DFT results

formula & space group & system & functional & remark & result \\
\hline
sodium zinc phosphate & P2₁/c, no. 14 & Mg replacing Na & r²SCAN with HSE06 band edges & further charges may be stable & unpaired-electron count n_unp at a net charge of +1 0.00; unpaired-electron count n_unp at a net charge of 0 1 \\
Sr₂CuGaO₃S & P4/nmm, no. 129 & N replacing O, site 4f at 0.75 0.25 0.29 & r²SCAN with HSE06 band edges & further charges may be stable & unpaired-electron count n_unp at a net charge of 0 1; unpaired-electron count n_unp at a net charge of -1 0.00 \\
Cu₂BeSnS₄ & I4̄2m, no. 121 & self-localized hole & r2SCAN meta-GGA & no self-trapped carrier was found & self-trapping energy E_ST 0.00 eV \\
BaMg(CO3)2 & R-3m & (0001) surface, ending in half a plane of Ba over CO3 & r2SCAN meta-GGA & - & direction-averaged surface stress (tensile positive) -0.9 N/m \\
La2MgIrO6 & P21/c & (11-3) surface, ending in O over 3 O & r2SCAN meta-GGA & - & local moment on the iridium atoms nearest the surface 0.55 Bohr magnetons \\
Cu₂Cd₀.₉₁₇Zn₀.₀₈₃GeSe₄ & I4̄2m, no. 121 & statistically disordered mixed crystal & HSE06 hybrid DFT & - & calculated E_gap 0.85 eV \\
vanadium dioxide(B) & C2/m, no. 12 & - & r2SCAN meta-GGA & - & distance between the nearest vanadium and oxygen atoms 1.64 angstrom \\
α-quartz germanium dioxide & - & Na diffusing interstitially, charge state +1 & HSE06 hybrid DFT & 1 of the search's elastic bands or relaxations gave no result, which could hide a lower path; this method missed its lab check & migration barrier along [0 0 1] 0.08 eV \\